Simulation summary

With r²SCAN, we obtain for Ag$_2$PdF$_8$ (space group C2/m) a ΔH$_f$ of -1.36 eV per atom.
With r²SCAN, we obtain for La$_2$AlP$_3$ (space group C2/c) a ΔH$_f$ of -1.37 eV per atom.
Calculations on La$_8$CSe$_4$S$_3$ (space group R$\bar{3}$m) with r2SCAN+rVV10 yield a ΔH$_f$ of -2.11 eV per atom.
With r2SCAN+rVV10, we obtain for C$_8$H$_8$FNO (space group Cc) a ΔH$_f$ of -0.29 eV per atom.
With r²SCAN, we obtain for WNi$_2$Rh (space group Pmmn) a ΔH$_f$ of -0.11 eV per atom.
With r2SCAN+U+rVV10, we obtain for Cs$_2$AgCu$_2$Br$_6$ (space group C2/m) a ΔH$_f$ of -1.04 eV per atom.
With r2SCAN+rVV10, we obtain for CuCrP$_2$S$_6$ (space group P2$_1$/c) a ΔH$_f$ of -0.51 eV per atom.
With r2SCAN+U, we obtain for Zn3CoFe8O16 (space group P-4m2) a ΔH$_f$ of -1.68 eV per atom.
With r²SCAN, we obtain for Ti2Ni9Zn (space group P4/mmm) a ΔH$_f$ of -0.35 eV per atom.
With r²SCAN, we obtain for Nb$_2$CoRh (space group P4/mmm) a ΔH$_f$ of -0.22 eV per atom.
With r²SCAN, we obtain for TiMnFeSb (space group F$\bar{4}$3m) a ΔH$_f$ of -0.13 eV per atom.
With r2SCAN+rVV10, we obtain for CaYAgSe$_3$ (space group P2$_1$/m) a ΔH$_f$ of -1.70 eV per atom.